Calculated properties

compound & space group & system & theory & result \\
\hline
CoSiN$_{2}$ & P6$_{3}$/mmc & - & DFT (PBEsol) & DOS near E$_{F}$ (about ±0.2 eV) 0.899 states/eV per atom; G$_{Hill}$ 94.75 GPa; Hill Young's modulus E$_{H}$ 251.0 GPa; elastic modulus C$_{11}$ 278.8 GPa; elastic modulus C$_{12}$ 155.6 GPa; elastic modulus C$_{13}$ 201.3 GPa \\
CsRbZn$_{2}$Bi$_{2}$ & P4mm & - & DFT (PBEsol) & DOS near E$_{F}$ (about ±0.2 eV) 0.135 states/eV per atom; G$_{Hill}$ 9.87 GPa; Hill Young's modulus E$_{H}$ 24.75 GPa; elastic modulus C$_{11}$ 38.45 GPa; elastic modulus C$_{12}$ 9.97 GPa; elastic modulus C$_{13}$ 10.50 GPa \\
BaLuB$_{2}$O$_{6}$ & R$\bar{3}$ & - & DFT (PBEsol) & DOS near E$_{F}$ (about ±0.2 eV) 0.777 states/eV per atom; G$_{Hill}$ 29.32 GPa; Hill Young's modulus E$_{H}$ 78.36 GPa; elastic modulus C$_{11}$ 164.7 GPa; elastic modulus C$_{12}$ 65.70 GPa; elastic modulus C$_{13}$ 60.94 GPa \\
TiMoN & Imma & - & GAM & DOS near E$_{F}$ (about ±0.2 eV) 0.645 states/eV per atom \\
SiSn & R$\bar{3}$m & under uniaxial strain of +1% in the [0001] direction & DFT-LDA & DOS near E$_{F}$ (about ±0.2 eV) 0.235 states/eV per atom; avg. Fermi velocity v$_{F}$ 4.762 10⁵ m/s \\
Ba4Cu & Pm-3m & on the lattice of Ba4Pt & SG4 & DOS near E$_{F}$ (about ±0.2 eV) 1.203 states/eV per atom \\
InGa$_{3}$NAs$_{3}$ & Amm2 & - & DFT-LDA & DOS near E$_{F}$ (about ±0.2 eV) 0.222 states/eV per atom \\
Sc$_{2}$Au$_{3}$Ag & P4mm & - & r2SCAN meta-GGA & DOS near E$_{F}$ (about ±0.2 eV) 0.320 states/eV per atom; G$_{Hill}$ 50.86 GPa; Hill Young's modulus E$_{H}$ 133.9 GPa; elastic modulus C$_{11}$ 153.9 GPa; elastic modulus C$_{12}$ 109.4 GPa; elastic modulus C$_{13}$ 87.33 GPa \\
Co2GaAl & Fm-3m & - & r2SCAN meta-GGA & DOS near E$_{F}$ (about ±0.2 eV) 0.499 states/eV per atom; avg. Fermi velocity v$_{F}$ 2.853 10⁵ m/s; G$_{Hill}$ 108.5 GPa; Hill Young's modulus E$_{H}$ 276.0 GPa; elastic modulus C$_{11}$ 292.7 GPa; elastic modulus C$_{12}$ 156.3 GPa \\
PtAlSi & F-43m & on the lattice of PtGaSi & r2SCAN+rVV10 & DOS near E$_{F}$ (about ±0.2 eV) 0.311 states/eV per atom; avg. Fermi velocity v$_{F}$ 9.775 10⁵ m/s; intraband plasma frequency ω$_{p}$ (isotropic average) 7.200 eV; direction-averaged ρλ 10.31 10⁻¹⁶ Ω m² \\
B2 Co2 Mn1 Ni1 & Fmm2 & +0.75% shear strain between [001] and [100] & HSE06 hybrid DFT & DOS near E$_{F}$ (about ±0.2 eV) 0.141 states/eV per atom; electron spin polarization in an energy window around E$_{F}$ 63.71 %; largest single-site spin moment (m$_{max}$) 3.631 μ_B; energy difference ΔE with respect to the unstrained lattice 0.218 meV atom⁻¹; τ 1.021 GPa \\
Co2Al2Si & P-3m1 & +2% uniaxial strain along [0001] & vdW-DF3-opt2 & DOS near E$_{F}$ (about ±0.2 eV) 0.598 states/eV per atom; energy difference ΔE with respect to the unstrained lattice 3.497 meV atom⁻¹; uniaxial stress (+ tensile, − compressive) 4.696 GPa \\
TaNiP & P63/mmc & on the lattice of HfNiP & DFT (PBEsol) & DOS near E$_{F}$ (about ±0.2 eV) 0.330 states/eV per atom; largest single-site spin moment (m$_{max}$) 0.000 μ_B; intraband plasma frequency ω$_{p}$ (isotropic average) 1.984 eV; bare in-plane plasma frequency ω$_{p}$,ab 1.915 eV; c-axis Drude plasma frequency 2.115 eV; direction-averaged ρλ 36.85 10⁻¹⁶ Ω m² \\
Re$_{2}$GaC & R3m & - & HSE06 hybrid DFT & DOS near E$_{F}$ (about ±0.2 eV) 0.606 states/eV per atom; avg. Fermi velocity v$_{F}$ 4.104 10⁵ m/s \\
LaPt$_{4}$Al$_{3}$ & R$\bar{3}$m & (11$\bar{2}$0) plane strained biaxially by +2.25%, remaining dimensions unchanged & r2SCAN+SOC & DOS near E$_{F}$ (about ±0.2 eV) 0.257 states/eV per atom \\
WMoRhPt & Pmmm & - & GAM & DOS near E$_{F}$ (about ±0.2 eV) 0.776 states/eV per atom; avg. Fermi velocity v$_{F}$ 3.691 10⁵ m/s; intraband plasma frequency ω$_{p}$ (isotropic average) 5.729 eV; direction-averaged ρλ 8.592 10⁻¹⁶ Ω m² \\
Cu$_{3}$Si & P6$_{3}$/mmc & - & DFT (PBEsol) & DOS near E$_{F}$ (about ±0.2 eV) 0.262 states/eV per atom; total energy with respect to the I4/mmm structure -11.20 meV atom⁻¹ \\
L12 TaRh$_{3}$ & Pm$\bar{3}$m & under uniaxial strain of +2.4% in the [001] direction & HISS+SOC & DOS near E$_{F}$ (about ±0.2 eV) 0.298 states/eV per atom; avg. Fermi velocity v$_{F}$ 7.298 10⁵ m/s; energy difference ΔE with respect to the unstrained lattice 8.699 meV atom⁻¹; uniaxial stress (+ tensile, − compressive) 8.608 GPa \\
Sn$_{3}$NbS$_{2}$Se$_{3}$ & P3m1 & - & optB88-vdW & DOS near E$_{F}$ (about ±0.2 eV) 0.407 states/eV per atom \\
Nb2AuC & R-3m & - & DFT-LDA & DOS near E$_{F}$ (about ±0.2 eV) 0.481 states/eV per atom; avg. Fermi velocity v$_{F}$ 4.910 10⁵ m/s \\
V$_{3}$Re & Fm$\bar{3}$m & - & DFT (PBEsol) & DOS near E$_{F}$ (about ±0.2 eV) 0.919 states/eV per atom; avg. Fermi velocity v$_{F}$ 4.834 10⁵ m/s; intraband plasma frequency ω$_{p}$ (isotropic average) 7.280 eV; direction-averaged ρλ 5.566 10⁻¹⁶ Ω m² \\
EuGe2-type BaSi$_{2}$ & - & biaxial ε$_{∥}$ = +1.5%, (10$\bar{1}$0) plane & r2SCAN+rVV10+SOC & DOS near E$_{F}$ (about ±0.2 eV) 0.278 states/eV per atom; avg. Fermi velocity v$_{F}$ 5.632 10⁵ m/s; energy difference ΔE with respect to the unstrained lattice 3.057 meV atom⁻¹; mean in-plane stress (negative in compression) 1.420 GPa \\
TiWCu & I4mm & cell parameters taken from TiWAl & DFT (PBEsol) & DOS near E$_{F}$ (about ±0.2 eV) 1.071 states/eV per atom; avg. Fermi velocity v$_{F}$ 2.657 10⁵ m/s; intraband plasma frequency ω$_{p}$ (isotropic average) 4.051 eV; bare in-plane plasma frequency ω$_{p}$,ab 4.199 eV; c-axis Drude plasma frequency 3.737 eV; direction-averaged ρλ 10.01 10⁻¹⁶ Ω m² \\
PdTe2 & Pnnm & - & rev-vdW-DF2 & DOS near E$_{F}$ (about ±0.2 eV) 0.535 states/eV per atom \\
KIn$_{2}$Cu$_{3}$P$_{2}$ & R$\bar{3}$m & cell parameters taken from KNa$_{2}$Cu$_{3}$P$_{2}$ & WC & DOS near E$_{F}$ (about ±0.2 eV) 0.409 states/eV per atom \\
Hf2CoN & Cmcm & -1.6% uniaxial strain along [010] & r2SCAN meta-GGA & DOS near E$_{F}$ (about ±0.2 eV) 0.622 states/eV per atom; energy difference ΔE with respect to the unstrained lattice 2.709 meV atom⁻¹; uniaxial stress (+ tensile, − compressive) -4.045 GPa \\
SrCuP & P6$_{3}$/mmc & cell parameters taken from BaCuP & r2SCAN-L & DOS near E$_{F}$ (about ±0.2 eV) 0.118 states/eV per atom \\
Hf$_{2}$Rh & I4/mcm & - & DFT (PBEsol) & DOS near E$_{F}$ (about ±0.2 eV) 1.332 states/eV per atom; elastic modulus C$_{11}$ 180.8 GPa; elastic modulus C$_{12}$ 195.0 GPa; elastic modulus C$_{13}$ 92.01 GPa; elastic modulus C$_{33}$ 164.3 GPa; elastic modulus C$_{44}$ -2.22 GPa \\
α-ThSi2-type LaSi$_{2}$ & - & - & r2SCAN meta-GGA & DOS near E$_{F}$ (about ±0.2 eV) 0.423 states/eV per atom \\
W$_{4}$Nb$_{3}$Mo & Cm & - & DFT-LDA & DOS near E$_{F}$ (about ±0.2 eV) 0.451 states/eV per atom \\
W$_{3}$VC$_{4}$ & Cmm2 & - & DFT (PBEsol) & DOS near E$_{F}$ (about ±0.2 eV) 0.424 states/eV per atom; G$_{Hill}$ 241.5 GPa; Hill Young's modulus E$_{H}$ 597.6 GPa; VRH Poisson's ratio 0.237; longitudinal wave speed c$_{L}$ in a polycrystal 7.202 km s⁻¹; polycrystalline shear wave velocity 4.227 km s⁻¹ \\
W$_{2}$RhCu & I4/mmm & - & HSE06 hybrid DFT & DOS near E$_{F}$ (about ±0.2 eV) 0.809 states/eV per atom; avg. Fermi velocity v$_{F}$ 4.057 10⁵ m/s \\